Simulation summary

r2SCAN meta-GGA predicts that CaTiS3 [Pnma] has an EFG V_zz (Ca) of -1.62 ×10²¹ V/m², an electric field gradient asymmetry η at the calcium nucleus of 0.27, a Ca quadrupolar coupling magnitude of 1.60 MHz, a highest ν_NQR(Ca) of 0.341 MHz, an EFG V_zz (Ti) of 1.09 ×10²¹ V/m² and an electric field gradient asymmetry η at the titanium nucleus of 0.36. r2SCAN meta-GGA gives V2Pd8Ga [C2/m, No. 12] an EFG V_zz (V) of 1.89 ×10²¹ V/m², an electric field gradient asymmetry η at the vanadium nucleus of 0.65, a V quadrupolar coupling magnitude of 2.37 MHz, a highest ν_NQR(V) of 0.485 MHz, an EFG V_zz (Ga) of -3.50 ×10²¹ V/m² and an electric field gradient asymmetry η at the gallium nucleus of 0.53.